First-principles data

Formula & Symmetry & System & Theory & Remark & Result & observed \\
\hline
LuTiSi & P4/nmm, #129 & - & r2SCAN meta-GGA & - & density of states within about 0.2 eV of the Fermi level 0.790 states/eV per atom & - \\
BaRhAgAs2 & I-4m2, #119 & (001) plane strained biaxially by -3% & SCAN & - & density of states within about 0.2 eV of the Fermi level 0.778 states/eV per atom & - \\
AuIn3 & P63/mmc, #194 & - & DFT-LDA & - & density of states within about 0.2 eV of the Fermi level 0.407 states/eV per atom & - \\
Ga2TeSe & R-3m, #166 & - & SCAN & - & density of states within about 0.2 eV of the Fermi level 0.384 states/eV per atom & - \\
Ga2S2Te & I4/mmm & - & DFT (PBEsol) & - & density of states within about 0.2 eV of the Fermi level 0.691 states/eV per atom & - \\
SiSn & I-4m2, #119 & under an applied pressure of 2 GPa & DFT (PBEsol) & - & density of states within about 0.2 eV of the Fermi level 0.388 states/eV per atom; mean Fermi velocity 12.78 10⁵ m/s & - \\
BiTe & Fm-3m & +1.5% biaxial strain in the (110) plane, other dimensions held & TPSS & - & density of states within about 0.2 eV of the Fermi level 0.860 states/eV per atom & - \\
FeCdSi2 & Pmn21, #31 & under an applied pressure of 6 GPa & DFT (PBEsol) & - & density of states within about 0.2 eV of the Fermi level 0.535 states/eV per atom & - \\
La3Mg & Pm-3m & - & DFT (PBEsol) & doubtful & density of states within about 0.2 eV of the Fermi level 1.257 states/eV per atom & - \\
Ag3Cd & Pnnm, #58 & (100) plane strained biaxially by +1% & WC & - & density of states within about 0.2 eV of the Fermi level 0.274 states/eV per atom & - \\
B2 ZrPd & Pm-3m & - & DFT (PBEsol) & - & density of states within about 0.2 eV of the Fermi level 1.137 states/eV per atom; mean Fermi velocity 5.004 10⁵ m/s & - \\
MnNi3 & P4/mmm & - & DFT (PBEsol) & - & density of states within about 0.2 eV of the Fermi level 1.272 states/eV per atom; mean Fermi velocity 1.901 10⁵ m/s; spin polarisation near the Fermi level 43.98 %; largest spin moment on one atom 2.819 μB & MnNi3 (Pm-3m): ordered moment 3.18 μB (powder, for Mn, ordered, W = 0.905, neutron diffraction) \\
Hf4N3 & I4/mmm, #139 & uniaxial [001] strain of -0.75% & DFT (PBEsol) & - & density of states within about 0.2 eV of the Fermi level 0.431 states/eV per atom; energy relative to the unstrained cell 0.975 meV/atom; uniaxial stress, positive in tension -2.860 GPa & - \\
Hf4ZrN5 & R-3m, #166 & under an applied pressure of 6 GPa & rev-vdW-DF2 & - & density of states within about 0.2 eV of the Fermi level 0.292 states/eV per atom & - \\
TaNb2W4Al & P4/mmm, #123 & (110) plane strained biaxially by +2.4% & DFT (PBE) & - & density of states within about 0.2 eV of the Fermi level 0.936 states/eV per atom; energy relative to the unstrained cell 16.43 meV/atom; mean in-plane stress, positive in tension 6.207 GPa & - \\
AgCu2Au & P3m1, #156 & (10-10) plane strained biaxially by -1.2% & PW91 & - & density of states within about 0.2 eV of the Fermi level 0.291 states/eV per atom; mean Fermi velocity 11.24 10⁵ m/s & - \\
Ba2TiTaO6 & P4/mmm & -3% biaxial strain in the (110) plane, other dimensions held & DFT (PBEsol) & - & density of states within about 0.2 eV of the Fermi level 0.197 states/eV per atom; mean in-plane stress, positive in tension -15.94 GPa & - \\
BiRuTi2O6 & R3, #146 & - & r2SCAN meta-GGA & - & density of states within about 0.2 eV of the Fermi level 0.321 states/eV per atom & - \\
MgPt2 & Fd-3m, #227 & lattice parameters set to NaPt2 values & DFT (PBE) & doubtful & density of states within about 0.2 eV of the Fermi level 0.709 states/eV per atom & - \\
W2MoCrN4 & P-3m1, #164 & [11-20] axis strained by +1.5%, remaining dimensions unchanged & WC & doubtful & density of states within about 0.2 eV of the Fermi level 0.462 states/eV per atom & - \\
Ag5CuSn2 & Pm & -1% uniaxial strain along [001] & DFT-LDA & - & density of states within about 0.2 eV of the Fermi level 0.267 states/eV per atom; energy relative to the unstrained cell 0.415 meV/atom; uniaxial stress, positive in tension -0.599 GPa & - \\
L10 TiGa & - & uniaxial [001] strain of +1.2% & DFT (PBE) & - & density of states within about 0.2 eV of the Fermi level 0.725 states/eV per atom; mean Fermi velocity 4.157 10⁵ m/s; energy relative to the unstrained cell 0.743 meV/atom; uniaxial stress, positive in tension 1.549 GPa & - \\
FeNiP2Br2 & Pm & at 9 GPa & DFT (PBEsol) & - & density of states within about 0.2 eV of the Fermi level 0.538 states/eV per atom & - \\
CoIrNiSi6 & P3m1, #156 & - & DFT-LDA & - & density of states within about 0.2 eV of the Fermi level 0.239 states/eV per atom & - \\